Calculated properties

Crystal & Space group & Theory & Formation energy [eV per atom] \\
\hline
AlHg7 & #225 & DFT-HSE06 & 0.10 \\